DFT results

compound  space group  case  method  result
TiAlN2  I41/amd  V_Al–O complex, O surrounded by 2 Al, 3 Ti and 1 N, lattice N moved out of its regular sites  DFT (r2SCAN)  vibrational energy ħω of O in the fixed host (lowest of three modes) 54 meV; vibrational energy ħω of O in the fixed host (middle of three modes) 55 meV; vibrational energy ħω of O in the fixed host (highest of three modes) 74 meV
Ta2N  P-31m  oxygen hopping between interstitial positions, at the highest-energy saddle point for 3D diffusion, O coordinated by 4 Ta and 3 N  DFT (r2SCAN)  vibrational energy ħω of O in the fixed host (lower of two modes across the path) 83 meV; vibrational energy ħω of O in the fixed host (higher of two modes across the path) 89 meV
Os  P63/mmc  oxygen hopping between interstitial positions, O at the maximum of the energy profile for [001] diffusion, neighboring 3 Os  DFT (r2SCAN)  vibrational energy ħω of O in the fixed host (lower of two modes across the path) 104 meV; vibrational energy ħω of O in the fixed host (higher of two modes across the path) 104 meV
Mo3Al  Pm-3n  V_Al–O complex, O coordinated by 4 Mo  DFT (r2SCAN)  vibrational energy ħω of O in the fixed host (lowest of three modes) 37 meV; vibrational energy ħω of O in the fixed host (middle of three modes) 59 meV; vibrational energy ħω of O in the fixed host (highest of three modes) 62 meV
Mo3Si  Pm-3n  O migration by the interstitial mechanism, at the highest saddle for diffusion in three dimensions, O next to 4 Mo and 1 Si  DFT (r2SCAN)  vibrational energy ħω of O in the fixed host (lower of two modes across the path) 62 meV; vibrational energy ħω of O in the fixed host (higher of two modes across the path) 100 meV
ScAl  Pm-3m  oxygen interstitial defect (O_{i}), ground-state configuration, O adjacent to 2 Al and 4 Sc  DFT (r2SCAN)  vibrational energy ħω of O in the fixed host (lowest of three modes) 42 meV; vibrational energy ħω of O in the fixed host (middle of three modes) 42 meV; vibrational energy ħω of O in the fixed host (highest of three modes) 64 meV
TiB2  P6/mmm  oxygen hopping between interstitial positions, highest saddle point along the three-dimensional migration path, O with 2 B in its first coordination shell  DFT (r2SCAN)  vibrational energy ħω of O in the fixed host (lower of two modes across the path) 65 meV; vibrational energy ħω of O in the fixed host (higher of two modes across the path) 141 meV
TaN  P-6m2  oxygen interstitial defect (O_{i}), ground-state configuration, O adjacent to 3 Ta and 6 N  DFT (r2SCAN)  vibrational energy ħω of O in the fixed host (lowest of three modes) 50 meV; vibrational energy ħω of O in the fixed host (middle of three modes) 114 meV; vibrational energy ħω of O in the fixed host (highest of three modes) 114 meV
Ti2AlC  P63/mmc  oxygen hopping between interstitial positions, at the energy maximum along the (001) in-plane migration path, 1 Al and 2 Ti around O  DFT (r2SCAN)  vibrational energy ħω of O in the fixed host (lower of two modes across the path) 49 meV; vibrational energy ħω of O in the fixed host (higher of two modes across the path) 69 meV